Simulation summary

monoclinic GaCa$_{2}$N (P2$_{1}$/m) by DFT-r2SCAN => reflectance (λ = 450 nm) 33 %, reflectance (λ = 550 nm) 34 %, reflectance (λ = 633 nm) 36 %, reflectance (λ = 650 nm) 38 %
rhombohedral MoTeSe (R3m) by r2SCAN+rVV10 => shortest Mo–Se distance 2.54 Å, shortest Mo–Te distance 2.71 Å
orthorhombic RbCs$_{2}$SiF$_{7}$ (Cmmm) by DFT-r2SCAN => shortest Si–F distance 1.69 Å, shortest Rb–F distance 2.92 Å, shortest Cs–F distance 2.93 Å
tetragonal Pd$_{4}$IrSc$_{5}$ (P4/mmm) by DFT-r2SCAN => ρλ figure of merit along the worst transport axis 14.0 ×10⁻¹⁶ Ω m²